First-principles data

1. gaseous MoCl2(PMe3), name: dichloro(trimethylphosphine)molybdenum: ωB97M-V//ωB97X-D3(BJ) cation relaxation energy (E_relaxed − E_neutral geometry) -0.51 eV
2. amorphous InGaZnO4 of low density (5.24 g/cm³), Zn atom (bonded to 3 O; to 4 O without the defect; 3.86 Å from the defect) at interstitial H (charge -1; as a hydroxyl; nearest metals Ga at 2.4 Å, Zn at 2.5 Å, Zn at 2.5 Å, In at 2.6 Å and In at 3.1 Å): LAK on r2SCAN geometries (remark: such values missed their lab check; a learned potential made the glass; metals trap two of the electrons, and in HSE06 such forms are almost never as stable as charge +1; includes a lasting rearrangement of the glass) zinc-67 quadrupolar coupling C_Q -16.1 MHz
3. dissociation of adsorbed SiFI into adsorbed SiF and an adsorbed I atom on Si-terminated MnP-type RhSi(011) (axes b < a < c): RPBE//rev-vdW-DF2 (remark: not checked against measurements) reaction energy E_rxn, non-interacting separate adsorbates 0.09 eV
4. H3PO4-assisted hydrolysis of the Si–N bond in the SiCN cluster model Si(OH)3-N(CH3)2 in aqueous solution, with 3 extra explicit water molecules and 1 M etchant, via an associative route: r2SCAN-D4/SMD//B3LYP-D4 (remark: this method missed its lab check; in ωB97M-V/SMD it lies below a neighboring minimum, so is no barrier from that side) ΔG(separated reactants → TS2) at 25 °C (H transfer) -27.8 kJ mol⁻¹
5. a-Si3N4 with 4.3 NH2/nm² and 4.3 NH/nm², reaction N-H* + HfCp(OMe)3 → N-Hf(C5H5)(OMe)2* + MeOH (HfCp(OMe)3 = (cyclopentadienyl)trimethoxohafnium) at a full inhibitor layer of acetylacetone (enol) (bound by Hacac + NH2* → C5H7O2* + NH3; 3.4 per nm²), 10 Pa gas pressure, 1.16 nm² cell: transition-state theory on r2SCAN+rVV10 (remark: not checked against measurements; from a constrained structure, not a true saddle; its edge-sharing tetrahedra may be unusually reactive; one patch of a glass that a learned potential made; the final products' energy is unknown; the slab has a lower form; with estimated vibrations) common logarithm of the net per-site reaction rate in s⁻¹ at 150 °C, competition from other reactions ignored -48.0, common logarithm of the net per-site reaction rate in s⁻¹ at 250 °C, competition from other reactions ignored -39.8, common logarithm of the net per-site reaction rate in s⁻¹ at 350 °C, competition from other reactions ignored -34.3
6. 4H-SiC, F on the C site, charge-state-specific ground-state geometry: r2SCAN (remark: not checked against measurements) lowest principal elastic dipole moment at charge +3 and E_F = E_v (positive sign: defect expands the lattice) -1.4 eV, elastic dipole tensor, middle principal component, q = +3, E_F at VBM, positive if the defect expands the lattice 10.6 eV, largest eigenvalue of the defect force-dipole tensor at charge +3, with the Fermi level at the valence band edge (positive when the defect expands the lattice) 12.7 eV
7. tetragonal (P42/nmc) HfO2 with Mg on 6.25% of the cation sites and compensating vacancies on 3.12% of the O sites, stress-free, one quasi-random Hf30Mg2O62 cell: PBEsol (remark: not checked against measurements; the tetragonal cell is distorted, and is tetragonal only on average) shortest edge length of the pseudo-cubic unit cell 5.060 angstrom, second-longest pseudocubic lattice parameter 5.060 angstrom, longest pseudocubic axis 5.131 angstrom
8. F on O's site in amorphous In-Ga oxide (In:Ga = 1:2), at an O site originally bonded to Ga at 1.90 Å, Ga at 1.90 Å, Ga at 1.97 Å, In at 2.54 Å: HISS (remark: a learned potential made the glass; not checked against measurements; one site in one model; includes a lasting rearrangement of the glass) E_c − ε(−/+) -0.88 eV
9. monoclinic HfO2 (P21/c), Se on O's site, on the O site with 3 Hf neighbours at a mean 2.08 Å, net spin 0 μB at charge 0 and 1 μB at charge -1: HSE06 ε(−/0) − E_v 5.52 eV, E_c − ε(−/0) 0.20 eV
10. amorphous multicomponent oxide with In, Ga and Zn cations in a mole ratio of 4:1:1, O atom (bonded to 3 In and 1 Ga at 1.90 to 2.30 Å), melt-quench model no. 4, without defects: LAK on r2SCAN geometries (remark: such values missed their lab check; a learned potential made the glass) ¹⁷O quadrupole coupling constant (C_Q) 1.92 MHz
11. bare Ru(0001) vs. a-SiO2 (4.1 OH/nm²), initial uptake of TiBr4 with no inhibitor, P_prec = 10 Pa: transition-state theory on r2SCAN+rVV10 (no better than guessing on published processes) (remark: this method missed its lab check on sticking probabilities; first steps on ideal surfaces, not a film's selectivity; one patch of a glass that a learned potential made; the reference surface relaxed to a lower form; the slab has a lower form; this approach missed its lab check on selectivity; uptake on Ru(0001) may be too high; uptake on SiO2 is rough) base-10 logarithm of the uptake rate on Ru(0001) relative to SiO2 at 250 °C 2.7, base-10 logarithm of the uptake rate on Ru(0001) relative to SiO2 at 400 °C 3.2, base-10 logarithm of the uptake rate on Ru(0001) relative to SiO2 at 550 °C 3.4
12. gas-phase reaction SeMeI → SeMe + I: PBE0-D3(BJ) (remark: spin-orbit coupling is treated only roughly) reaction enthalpy for bond cleavage at 298 K 177.0 kJ mol⁻¹, entropy change of the reaction at 298 K and 1 bar 113 J/(mol K)
13. amorphous In-Ga-Zn oxide (In:Ga:Zn = 10:1:1), O atom (bonded to 4 In; 3.90 Å from the defect) at an O vacancy holding one H (charge -1; as H on metal; the missing O was bonded to 3 In and 1 Zn; nearest metals In at 1.7 Å, In at 2.0 Å, In at 2.3 Å, In at 3.5 Å and In at 3.9 Å): HSE06 on r2SCAN geometries (remark: such values missed their lab check; a learned potential made the glass; it may ionize in a larger cell; metals trap two of the electrons, and in HSE06 such forms are almost never as stable as charge +1) ¹⁷O quadrupole coupling constant (C_Q) 1.71 MHz
14. In-doped wurtzite Al0.75Sc0.25N with In on 4.17% of cation sites, fully relaxed, one Al34Sc12In2N48 SQS, lowest unconstrained polarization switching pathway found for 48 f.u.: r2SCAN+rVV10 V_TS per cation 23.15 Å³, c/a (TS) 1.555, theoretical band gap (at the transition state) 3.18 eV
15. hydrogen-passivated Ge(100)-2×1 surface with one hydrogen atom on each dimer atom, etch step (*Ge)2GeF2 + HF(g) + H2O(g) → (*Ge)GeF3 + *GeH + H2O(g) (HF breaking the Ge-Ge back bond, with H2O as the proton's relay; once the site has reacted with 1 HF), 1.28 nm² supercell: RPBE//r2SCAN+rVV10 (remark: not checked against measurements) E(slab with both reactants co-adsorbed) − E(slab) − ΣE(isolated molecules) -0.30 eV, ΣE(isolated products) − ΣE(isolated reactants) 0.29 eV, ΔE (separated reactants → adsorbed products) 0.27 eV, E_des of the gaseous product 0.02 eV
16. bare Mo(110) substrate, ordered monolayer of the thiol C8H18S (R-SH → RS* + ½ H2, R = octyl), coverage 3.58 molecules nm⁻², 1 per surface cell: rev-vdW-DF2 number of gauche dihedrals in the tail chains 0 per cell, average number of molecule–surface bonds 3 per molecule, mean d(S_mol–Mo_surf) 2.47 angstrom
17. heavily doped Ge (Fd-3m) with As substituting for 1.85% of the host atoms (8.1×10²⁰ cm⁻³), periodic charge-neutral doping, pristine r2SCAN lattice constants, SOC not included, using the L-valley conduction band edge: TASK on r2SCAN geometries (remark: the same calculation in HSE06 missed its lab check; the band edge that is followed isn't the host's outermost in this method) theoretical Δ(E_C − E_V) on doping for the host-like band edges -0.067 eV
18. Cu2O(100) model of the Cu native oxide, with 5.6 bridging OH sites per nm², reaction Ru(PhEt)(Et-chd) → C16H21Ru* + H* (by C-H scission; Ru(PhEt)(Et-chd) = (1-ethyl-1,4-cyclohexadiene)(ethylbenzene)ruthenium), 10 Pa gas pressure, 1.43 nm² cell: transition-state theory on rev-vdW-DF2//r2SCAN+rVV10 (remark: this method missed its lab check on sticking probabilities; a lower path may exist; crowded by its periodic images; with estimated vibrations) base-10 logarithm of the unimolecular rate constant from the adsorbed state in s⁻¹ at 250 °C -1.9
19. Zn(C2H5)_ads + H_ads → Zn_ads + C2H6_ads on the (110) surface of tungsten: rev-vdW-DF2 (remark: this method puts whole depositions too far uphill) reaction energy E_rxn, non-interacting separate adsorbates 0.08 eV
20. pair of neutral Cs and La atoms in vacuum, ΔE = E_pair − ΣE_atom, lowest electronic state identified: scalar-relativistic r2SCAN (remark: not checked against measurements; r2SCAN's free La atom has a configuration that isn't the lowest in CCSD(T)) interaction energy at a separation of 3.25 Å -0.495 eV
21. cubic BaPtAs, crystal structure from r2SCAN: r2SCAN (remark: without dispersion, so weakly bound layers or chains may lie too far apart) ballistic conductance per unit area across the (001) plane 0.108 ×10¹⁵ S/m², ballistic conductance per unit area across the (110) plane 0.108 ×10¹⁵ S/m², ballistic conductance per unit area across the (111) plane 0.109 ×10¹⁵ S/m²
22. diamond cubic Si (Fd-3m), S on Si's site, charge +1, spin 1/2, about C3v symmetry, nucleus: Si with 3 Si at 2.35 Å and 1 S at 2.45 Å, with the most spin, mean of 3 alike: HSE06 (remark: the isotropic part lacks core polarization) ²⁹Si A-tensor principal component of least magnitude -15.0 MHz, middle principal silicon-29 HFC value by magnitude -15.0 MHz, largest-magnitude principal component of A(²⁹Si) -52.4 MHz
23. hexagonal BN, interstitial Au atom: HSE06 (remark: a lower state may be missing; this method missed its lab check on levels) zero-phonon line for hole capture in charge state 0 3.40 eV, structural relaxation energy after a defect of charge 0 captures a hole 1.05 eV, average vibrational quantum for hole capture by a center of charge 0 86 meV, crossing-point barrier for nonradiative multiphonon hole capture by the center in charge state 0 1.32 eV, photoluminescence peak energy for radiative recombination of a valence-band hole with the defect in charge state 0 2.35 eV, emission bandwidth at 300 K for hole capture by a center of charge 0 0.73 eV
24. pair of neutral Ba and La atoms in vacuum, classical trajectories on the repulsive branch of the lowest potential curve found, at the stated c.m. energy: scalar-relativistic PBE0 (remark: not checked against measurements) elastic momentum-transfer cross section Q_m at 100 eV 6.72 Å², elastic momentum-transfer cross section Q_m at 300 eV 4.09 Å², elastic momentum-transfer cross section Q_m at 1000 eV 2.17 Å², elastic momentum-transfer cross section Q_m at 3000 eV 1.15 Å²